DFT results

Within RPBE on rescaled r2SCAN geometries, a free-standing 1.09 nm thick (112) film of NbP (space group I41md) (10 atomic layers, unlike faces with the top one Nb-terminated, with 3.4 O atoms/nm² adsorbed in an ordered layer on the top face) is found to have an electronic density of states D(EF) per atom of the conducting material of 0.450 states/(eV atom). A free-standing 0.73 nm thick (100) film of OsSi (space group No. 221) (5-atomic-layer slab with two Si-terminated surfaces) was studied in PBEsol on rescaled r2SCAN geometries (remark: a lower magnetic state may have been missed; functionals differ widely on its moments), where its density of states at the Fermi level equals 0.748 states/(eV atom). Randomly placed interstitial N atoms in TiAl (space group P4/mmm) (5.9 per 100 lattice sites) was studied in DFT-PBEsol, where its density of states at the Fermi level equals 0.79 states/(eV atom). Within LDA on PBEsol geometries, randomly placed Ge atoms on Al sites in Al2Cu (space group No. 140) (defect-to-lattice-site ratio 6.2:100, corresponding to 9% of the aluminum positions) is found to have a density of states at the Fermi level of 0.31 states/(eV atom). A free-standing 1.25 nm thick (101) film of IrSi (space group No. 62) (18 atomic layers, Ir termination top and bottom, bulk-truncated d12(Ir–Si) = 0.21 Å) was studied in PBEsol + non-self-consistent spin-orbit coupling on rescaled r2SCAN geometries (remark: functionals differ widely on its moments), where its density of states at the Fermi level equals 0.590 states/(eV atom). A free-standing 1.96 nm thick (111) film of Al2Sc (space group Fd-3m) (17 atomic layers, both faces Al-terminated and cut 1.64 Å above the next Sc layer) was studied in DFT-r2SCAN, where its density of states at the Fermi level equals 0.494 states/(eV atom).